Calculated properties

aqueous conversion of [Ce(C6H4O2)(H2O)7]⁺ (tricapped trigonal prismatic, doublet, ligand bound by 2 phenolic O) to [Ce(C6H4O2)(H2O)5]⁺ (capped trigonal prismatic, doublet, ligand bound by 2 phenolic O), balanced by liquid water; ligand, in any protonation state: catecholate by r2SCAN-D4/SMD//B3LYP-D4 with no outer waters (remark: not checked against measurements; Ce's f orbital was held fixed, which can move it by several kJ/mol) => standard ΔG at 25 °C -8.4 kJ/mol
β-Si3N4(0001) with 6.0 OH and 6.0 NH per nm², carrying the product of O-H* + MoOF4 → O-MoOF3* + HF, H2 adsorbed, 1.50 nm² cell by HSE06-D3(BJ)//r2SCAN+rVV10 (remark: not checked against measurements; the precursor's own reaction is doubtful; the slab has a lower form) => molecular ΔE_ads (negative for binding) -0.12 eV
Y/Nb co-substituted Pca2₁ ZrO2 (Y on 12.5% of cation sites, Nb on 12.5% of cation sites), stress-free, one quasi-random Zr24Y4Nb4O64 cell, single domain, axis 1 the long one and 3 along the polarization as counted from fluorite by r²SCAN (remark: not checked against measurements) => piezoelectric charge coefficient (d33) -3.1 pm/V, piezoelectric charge coefficient (d31) -9.2 pm/V, piezoelectric charge coefficient (d32) -3.5 pm/V, piezoelectric charge coefficient (d15) -6.0 pm/V, piezoelectric charge coefficient (d24) 10.6 pm/V, d33,f (clamped film, along c) -6.04 pm/V
bare Ge(100), with buckled dimers (p(2×2)), etch step (*Ge)2(*GeBr)GeBr → the surface without it + GeBr2(g) (GeBr2 leaving, with its neighbour's Br; once the site has reacted with 1 Br2), 1.28 nm² cell by RPBE//r2SCAN+rVV10 (remark: r2SCAN+rVV10 missed its lab check on desorption; for the first to leave a perfect terrace) => overall reaction energy to the desorbed products 2.42 eV
monoclinic (P21/c) Hf0.5Zr0.5O2 with Al on 9.38% of the cation sites and P on 9.38% of the cation sites, stress-free, one quasi-random Hf13Zr13Al3P3O64 cell by r2SCAN+rVV10 => effective coordination number around P 4.0, mean interatomic distance from P to its bonded neighbors 1.551 Å, effective coordination number around O 2.7, mean interatomic distance from O to its bonded neighbors 1.985 Å
wurtzite AlN co-doped with Ca (12.5% of cation sites) and Ti (12.5% of cation sites), stress-free, one quasi-random Al36Ca6Ti6N48 cell by r2SCAN+rVV10 => mean Z*_⊥(N), perpendicular to c -2.67 e, average cc component of the Born effective charge tensor of N -2.81 e
Hf0.5Zr0.5O2 with the monoclinic P21/c structure, Gd acceptors on 18.8% of the cation sublattice, O-site vacancies (4.69%) providing charge compensation, stress-free, one quasi-random Hf13Zr13Gd6O61 cell by r2SCAN+rVV10 => average Z*_Born(Gd) 3.95 e, average Z*_Born(Hf) 5.13 e, average Z*_Born(Zr) 5.12 e, average Z*_Born(O) -2.57 e
reaction Ta(HN(CH3)2)(N(CH3)2)(NH2)* → Ta(N(CH3)2)(NH2)* + HN(CH3)2* on N-terminated ε-TaN(10-11) by harmonic transition-state theory on optB88-vdW//rev-vdW-DF2 (remark: the same calculation in rev-vdW-DF2 missed its lab check on barriers) => log10 k_fwd (s⁻¹) at 200 °C 5.9, log10 k_fwd (s⁻¹) at 300 °C 7.5, log10 k_fwd (s⁻¹) at 400 °C 8.5, log10 of the reverse reaction rate per site in s⁻¹ at unit coverages and 300 °C 1.3
Lu:HfO2 in the antipolar Pbca phase, 18.8 cation% Lu, with compensating V_O on 4.69% of O sites, stress-free, one quasi-random Hf26Lu6O61 cell by LDA (remark: not checked against measurements) => shortest cell edge in the pseudocubic setting 5.016 Å, middle pseudocubic lattice parameter 5.057 Å, largest of the three pseudocubic cell lengths 5.141 Å
Ge-substituted rutile TiO2 (1 Ge_Ti per 8-f.u. cell), (110) film at 0% biaxial strain, space group C2/m by r2SCAN+rVV10 (remark: not checked against measurements; for one orientation of the dopants) => elastic strain energy relative to the stress-free state 0.0 meV per formula unit, avg. in-plane stress (tensile +, compressive −) 0.0 GPa
clean molybdenum (110) surface, benzoic acid adsorbed, 1.12 nm² cell by r2SCAN+rVV10 => molecular ΔE_ads (negative for binding) -4.24 eV
BMe3 adsorbed on bare RuAl(110), coverage 1.00 per nm², intact by rev-vdW-DF2 (remark: the same calculation in r2SCAN+rVV10 missed its lab check) => adsorption energy, defined as E(adsorbate/surface) − E(surface) − E(free adsorbate) -1.05 eV
amorphous multicomponent oxide with In, Ga and Zn cations in a mole ratio of 5:1:3, O atom (bonded to 2 In and 1 Ga; 3.02 Å from the defect) at an O vacancy (charge 0; the missing O was bonded to 3 In and 1 Ga; nearest metals In at 2.0 Å, In at 2.1 Å, In at 2.3 Å, Ga at 2.6 Å and In at 3.5 Å) by HSE06 on r2SCAN geometries (remark: such values missed their lab check; a learned potential made the glass; it may ionize in a larger cell) => NQCC C_Q for ¹⁷O -3.64 MHz
NH2 adsorbed on bare Si0.5Ge0.5(100), with buckled dimers (p(2×2)), coverage 0.82 per nm², intact by r2SCAN+rVV10 (remark: this method missed its lab check; one random arrangement of the alloy) => adsorption energy, defined as E(adsorbate/surface) − E(surface) − E(free adsorbate) -3.58 eV
gaseous GeCl2Br, name: bromodichlorogermyl radical by ωB97M-V without VV10//ωB97X-D3(BJ) => μ_tot 1.18 D
wurtzite GaN co-doped with Zn (8.33% of cation sites) and Ta (4.17% of cation sites), stress-free, one quasi-random Ga42Zn4Ta2N48 cell by PBEsol (remark: not checked against measurements) => a-axis length 3.199 Å, c 5.202 Å